First-principles data

Compound; Symmetry; Functional; Enthalpy of mixing ΔH_mix from the I-42d end members SiS2 and SiO2 [meV per atom]
OS3Si2; C2; DFT (LDA); 69.38